Relaxed structures from a DFT study of these cases:
- the Co-N pair (Co on Cu's site and interstitial N) in Cu (Fm-3m); 108-site supercell
- Co on Cu's site in Cu (Fm-3m); 108-site supercell
- interstitial N in Cu (Fm-3m); 108-site supercell

They can include metastable forms, forms that only their symmetry keeps from distorting, and reference structures, such as a clean host or a free molecule. Many lattices were held, and may come from another functional. Learned potentials proposed many of the starting structures, and made any amorphous part.

A supercell with Co in place of Cu and interstitial N (1 Co, 107 Cu and 1 N atoms, net moment 1.9 μB), relaxed in r2SCAN:
109
Lattice="0 0 10.7158 10.7158 0 0 0 10.7158 0" pbc="T T T"
N 7.144 0 1.697
Cu 1.786 0 1.783
Cu 5.221 0 1.794
Cu 9.067 0 1.794
Cu 0.027 1.81 1.786
Cu 3.545 1.81 1.786
Cu 7.144 1.923 1.794
Cu 1.786 3.583 1.787
Cu 5.334 3.599 1.786
Cu 8.954 3.599 1.786
Cu 0.011 5.358 1.787
Cu 3.56 5.358 1.787
Cu 7.144 5.358 1.783
Cu 1.786 7.132 1.787
Cu 5.334 7.117 1.786
Cu 8.954 7.117 1.786
Cu 7.144 8.793 1.794
Cu 0.027 8.906 1.786
Cu 3.545 8.906 1.786
Cu 0.025 0 3.591
Cu 3.547 0 3.591
Cu 1.786 1.799 3.588
Cu 5.33 1.814 3.595
Cu 8.958 1.814 3.595
Cu 0.011 3.583 3.581
Cu 3.561 3.583 3.581
Cu 7.144 3.597 3.591
Cu 1.786 5.358 3.579
Cu 5.345 5.358 3.588
Cu 8.943 5.358 3.588
Cu 0.011 7.133 3.581
Cu 3.561 7.133 3.581
Cu 7.144 7.119 3.591
Cu 1.786 8.917 3.588
Cu 5.33 8.902 3.595
Cu 8.958 8.902 3.595
Cu 7.144 0 3.653
Cu 1.786 0 5.366
Cu 5.344 0 5.369
Cu 8.944 0 5.369
Cu 0.008 1.793 5.369
Cu 3.564 1.793 5.369
Cu 7.144 1.8 5.369
Cu 1.786 3.579 5.366
Cu 5.351 3.58 5.369
Cu 8.937 3.58 5.369
Cu 0.007 5.358 5.366
Cu 3.565 5.358 5.366
Cu 7.144 5.358 5.366
Cu 1.786 7.137 5.366
Cu 5.351 7.135 5.369
Cu 8.937 7.135 5.369
Cu 0.008 8.923 5.369
Cu 3.564 8.923 5.369
Cu 7.144 8.916 5.369
Cu 0.008 0 7.14
Cu 3.564 0 7.14
Cu 7.144 0 7.146
Cu 1.786 1.792 7.142
Cu 5.349 1.795 7.143
Cu 8.939 1.795 7.143
Cu 0.006 3.578 7.144
Cu 3.566 3.578 7.144
Cu 7.144 3.58 7.14
Cu 1.786 5.358 7.144
Cu 5.352 5.358 7.142
Cu 8.936 5.358 7.142
Cu 0.006 7.138 7.144
Cu 3.566 7.138 7.144
Cu 7.144 7.136 7.14
Cu 1.786 8.924 7.142
Cu 5.349 8.921 7.143
Cu 8.939 8.921 7.143
Cu 1.786 0 8.915
Cu 5.341 0 8.91
Cu 8.946 0 8.91
Cu 0.011 1.793 8.916
Cu 3.561 1.793 8.916
Cu 7.144 1.803 8.91
Cu 1.786 3.579 8.922
Cu 5.351 3.583 8.916
Cu 8.937 3.583 8.916
Cu 0.007 5.358 8.922
Cu 3.565 5.358 8.922
Cu 7.144 5.358 8.915
Cu 1.786 7.137 8.922
Cu 5.351 7.133 8.916
Cu 8.937 7.133 8.916
Cu 0.011 8.923 8.916
Cu 3.561 8.923 8.916
Cu 7.144 8.913 8.91
Co 7.144 0 10.623
Cu 0.022 0 10.693
Cu 3.55 0 10.693
Cu 1.786 1.798 10.702
Cu 5.333 1.811 10.687
Cu 8.955 1.811 10.687
Cu 0.008 3.58 10.707
Cu 3.564 3.58 10.707
Cu 7.144 3.593 10.693
Cu 1.786 5.358 10.709
Cu 5.346 5.358 10.702
Cu 8.941 5.358 10.702
Cu 0.008 7.136 10.707
Cu 3.564 7.136 10.707
Cu 7.144 7.122 10.693
Cu 1.786 8.918 10.702
Cu 5.333 8.905 10.687
Cu 8.955 8.905 10.687

A supercell with Co in place of Cu and interstitial N (1 Co, 107 Cu and 1 N atoms, net moment 2.3 μB), relaxed in r2SCAN:
109
Lattice="0 0 10.7158 10.7158 0 0 0 10.7158 0" pbc="T T T"
Cu 1.81 0.022 1.785
Cu 5.329 0.019 1.79
Cu 8.941 0.133 1.797
Cu 0.025 1.816 1.787
Cu 3.57 1.798 1.786
Cu 7.125 1.815 1.79
Cu 1.797 3.574 1.784
Cu 5.346 3.574 1.786
Cu 8.932 3.576 1.788
Cu 0.021 5.334 1.785
Cu 3.569 5.347 1.784
Cu 7.122 5.334 1.785
Cu 8.93 7.016 1.786
Cu 1.809 7.123 1.785
Cu 5.328 7.119 1.787
Cu 0.128 8.93 1.786
Cu 3.567 8.928 1.788
Cu 7.011 8.919 1.797
N 8.928 8.932 1.784
Cu 0.028 0.029 3.6
Cu 3.569 0.016 3.587
Cu 7.117 0.027 3.595
Cu 1.796 1.799 3.58
Cu 5.346 1.798 3.58
Cu 8.931 1.816 3.597
Cu 0.015 3.575 3.586
Cu 3.571 3.573 3.578
Cu 7.128 3.575 3.587
Cu 1.795 5.348 3.579
Cu 5.345 5.347 3.58
Cu 8.929 5.334 3.593
Cu 0.025 7.119 3.597
Cu 3.568 7.129 3.586
Cu 7.115 7.115 3.6
Cu 1.809 8.931 3.593
Cu 5.328 8.928 3.597
Cu 8.93 8.93 3.7
Cu 1.797 0.01 5.369
Cu 5.347 0.009 5.368
Cu 8.929 0.022 5.382
Cu 0.008 1.799 5.368
Cu 3.572 1.795 5.367
Cu 7.135 1.797 5.368
Cu 1.794 3.573 5.366
Cu 5.349 3.572 5.367
Cu 8.928 3.574 5.369
Cu 0.007 5.348 5.367
Cu 3.571 5.35 5.366
Cu 7.134 5.347 5.369
Cu 1.795 7.137 5.367
Cu 5.345 7.136 5.368
Cu 8.929 7.123 5.381
Cu 0.021 8.931 5.381
Cu 3.569 8.931 5.369
Cu 7.122 8.931 5.382
Cu 0.015 0.016 7.141
Cu 3.573 0.008 7.144
Cu 7.131 0.013 7.146
Cu 1.795 1.795 7.144
Cu 5.351 1.793 7.144
Cu 8.93 1.798 7.142
Cu 0.006 3.573 7.143
Cu 3.573 3.571 7.145
Cu 7.136 3.571 7.144
Cu 1.794 5.35 7.142
Cu 5.349 5.349 7.144
Cu 8.928 5.347 7.141
Cu 0.015 7.129 7.14
Cu 3.571 7.138 7.143
Cu 7.128 7.129 7.141
Cu 1.797 8.931 7.141
Cu 5.346 8.93 7.142
Cu 8.932 8.928 7.139
Cu 1.796 0.009 8.919
Cu 5.348 0.005 8.92
Cu 8.934 0.019 8.901
Cu 0.008 1.798 8.918
Cu 3.572 1.793 8.923
Cu 7.139 1.795 8.92
Cu 1.795 3.572 8.921
Cu 5.351 3.572 8.923
Cu 8.93 3.574 8.918
Cu 0.008 5.347 8.916
Cu 3.572 5.349 8.921
Cu 7.135 5.348 8.919
Cu 1.796 7.136 8.916
Cu 5.346 7.136 8.918
Cu 8.931 7.119 8.9
Cu 0.025 8.928 8.9
Cu 3.57 8.93 8.918
Cu 7.125 8.925 8.901
Cu 8.941 8.919 10.583
Cu 0.023 0.027 10.689
Cu 3.574 0.013 10.702
Co 7.125 0.019 10.697
Cu 1.796 1.797 10.707
Cu 5.348 1.795 10.711
Cu 8.934 1.815 10.697
Cu 0.015 3.575 10.7
Cu 3.573 3.571 10.708
Cu 7.131 3.57 10.702
Cu 1.797 5.347 10.706
Cu 5.347 5.348 10.707
Cu 8.929 5.334 10.694
Cu 0.028 7.115 10.686
Cu 3.569 7.129 10.7
Cu 7.117 7.121 10.689
Cu 1.81 8.931 10.694
Cu 5.329 8.925 10.697

A supercell with Co in place of Cu and interstitial N (1 Co, 107 Cu and 1 N atoms, net moment 2.1 μB), relaxed in r2SCAN:
109
Lattice="0 0 10.7158 10.7158 0 0 0 10.7158 0" pbc="T T T"
Co 7.168 0 0.02
Cu 10.689 0 0.02
Cu 1.76 1.811 0.025
Cu 5.382 1.816 0.028
Cu 8.934 1.802 0.014
Cu 3.57 3.598 0.021
Cu 7.156 3.581 0.009
Cu 10.708 3.583 0.007
Cu 1.771 5.358 0.014
Cu 5.372 5.358 0.015
Cu 8.932 5.358 0.006
Cu 3.57 7.118 0.021
Cu 7.156 7.135 0.009
Cu 10.708 7.133 0.007
Cu 1.76 8.905 0.025
Cu 5.382 8.899 0.028
Cu 8.934 8.914 0.014
Cu 3.578 0 0.127
Cu 1.765 0 1.81
Cu 5.378 0 1.815
Cu 8.935 0 1.801
Cu 3.57 1.807 1.812
Cu 7.156 1.796 1.8
Cu 10.709 1.794 1.797
Cu 1.778 3.582 1.796
Cu 5.365 3.585 1.798
Cu 8.933 3.581 1.795
Cu 3.571 5.358 1.797
Cu 7.153 5.358 1.795
Cu 10.709 5.358 1.794
Cu 1.778 7.134 1.796
Cu 5.365 7.131 1.798
Cu 8.933 7.135 1.795
Cu 3.57 8.909 1.812
Cu 7.156 8.919 1.8
Cu 10.709 8.921 1.797
Cu 3.571 0 3.573
Cu 7.156 0 3.57
Cu 10.707 0 3.575
Cu 1.772 1.8 3.573
Cu 5.371 1.802 3.573
Cu 8.932 1.793 3.574
Cu 3.571 3.582 3.571
Cu 7.153 3.581 3.573
Cu 10.709 3.58 3.573
Cu 1.779 5.358 3.573
Cu 5.364 5.358 3.573
Cu 8.932 5.358 3.573
Cu 3.571 7.133 3.571
Cu 7.153 7.135 3.573
Cu 10.709 7.136 3.573
Cu 1.772 8.916 3.573
Cu 5.371 8.914 3.573
Cu 8.932 8.923 3.574
Cu 1.767 0 5.334
Cu 5.379 0 5.331
Cu 8.928 0 5.348
Cu 3.572 1.807 5.332
Cu 7.153 1.794 5.347
Cu 10.706 1.793 5.349
Cu 1.779 3.582 5.348
Cu 5.365 3.583 5.348
Cu 3.571 5.358 5.346
Cu 1.779 7.134 5.348
Cu 5.365 7.133 5.348
Cu 3.572 8.908 5.332
Cu 7.153 8.922 5.347
Cu 10.706 8.923 5.349
Cu 8.93 3.58 5.35
Cu 7.152 5.358 5.35
Cu 10.708 5.358 5.351
Cu 8.93 7.136 5.35
Cu 3.577 0 7.014
Cu 7.166 0 7.125
Cu 10.691 0 7.121
Cu 1.761 1.812 7.117
Cu 5.383 1.814 7.117
Cu 8.929 1.801 7.128
Cu 3.572 3.598 7.122
Cu 7.153 3.583 7.136
Cu 10.706 3.582 7.136
Cu 1.772 5.358 7.129
Cu 5.372 5.358 7.129
Cu 8.93 5.358 7.137
Cu 3.572 7.118 7.122
Cu 7.153 7.133 7.136
Cu 10.706 7.134 7.136
Cu 1.761 8.904 7.117
Cu 5.383 8.902 7.117
Cu 8.929 8.915 7.128
Cu 1.655 0 8.93
N 3.567 0 8.925
Cu 5.48 0 8.932
Cu 8.934 0 8.927
Cu 7.167 1.808 8.929
Cu 10.692 1.809 8.928
Cu 3.569 1.916 8.93
Cu 1.764 3.598 8.929
Cu 5.378 3.598 8.929
Cu 8.929 3.583 8.929
Cu 3.571 5.358 8.93
Cu 7.154 5.358 8.931
Cu 10.704 5.358 8.928
Cu 1.764 7.118 8.929
Cu 5.378 7.118 8.929
Cu 8.929 7.133 8.929
Cu 3.569 8.8 8.93
Cu 7.167 8.908 8.929
Cu 10.692 8.907 8.928
